Simulation summary

compound	case	theory	remark	thermochemical threshold energy at 0 K [eV]
the gas-phase dissociative ionization e⁻ + GeH2I2 → GeH2I⁺ + I + 2 e⁻	-	r²SCAN-D4//ωB97X-D3(BJ)	not checked against measurements	10.45
gas-phase dissociative electron attachment e⁻ + APTES → CH3CH2OSi(CH2CH2)(OCH2CH3)2 + CH2NH2⁻	parent molecule: (3-aminopropyl)triethoxysilane	PBE0-D3(BJ)//ωB97X-D3(BJ)	not checked against measurements	3.94
gas-phase dissociative ionization e⁻ + SeH(OEt) → Se(OEt)⁺ + H + 2 e⁻	-	B2GP-PLYP-D3(BJ)//ωB97X-D3(BJ)	not checked against measurements	11.33
gas-phase dissociative electron attachment e⁻ + SnMe(NMe2) → Sn(NMe2)⁻ + CH3	-	r²SCAN-D4//ωB97X-D3(BJ)	not checked against measurements	1.48